First-principles data

Crystal & Case & Method & Remark & Zn 2p3/2 XPS peak position on a binding-energy scale zeroed at the adsorbate-free surface's vacuum level and calibrated with one measured line [eV] \\
\hline
wurtzite (B4) ZnO with a bare (10-10) surface & surface Zn atom (bonded to 3 O, and to N of the adsorbate; 0.1 Å above the adsorbate-free surface's top heavy atom; one of 3 alike) beside the adsorbed product of the step Hf(NMe2)3* → Hf(NMe2)2* + NMe2* (earlier: Hf(NMe2)4 dissociates at its bond to NMe2), adsorbate coverage of 0.75 per nm² & PBEsol ΔSCF on r2SCAN+rVV10 geometries & its lab check passed, but had no case like this; its calibration, in a metal, may not carry over; the product may have lower forms & 1026.32 \\
bare amorphous InGaZnO4 & surface Zn atom (bonded to 5 O; 3.0 Å below the adsorbate-free surface's top heavy atom) beside reacted AlEt3 (split into C4H10Al (on O) and C2H5 (on Ga)), coverage 0.86 per nm² & r2SCAN ΔSCF on r2SCAN+rVV10 geometries & its lab check passed, but had no case like this; one small patch, and a learned potential made the glass; its calibration, in a metal, may not carry over; other products may be lower & 1027.33 \\